Calculated properties

PBEsol run on ZrO₂ in the tetragonal P42/nmc structure with La replacing 12.5% of the cations, charge-balanced by vacancies on 3.12% of the O sites, clamped to the polar phase's (001) plane at +2% biaxial strain, in its own lowest orientation, one quasi-random Zr28La4O62 cell (remark: the same calculation in r2SCAN+rVV10 missed its lab check; the polar phase is strongly distorted; the tetragonal cell is distorted, and is tetragonal only on average) finished: total energy difference with respect to the Pca2_1 ferroelectric film = -28.9 meV per formula unit
r2SCAN run on monoclinic (P21/c) ZrO2 with Gd on 12.5% of the cation sites and compensating vacancies on 3.12% of the O sites, clamped to the polar phase's (111) plane at +2% biaxial strain, in its own lowest orientation, one quasi-random Zr28Gd4O62 cell (remark: not checked against measurements; the polar phase is strongly distorted; a more distorted form of the stress-free polar phase is lower) finished: total energy difference with respect to the Pca2_1 ferroelectric film = -9.8 meV per formula unit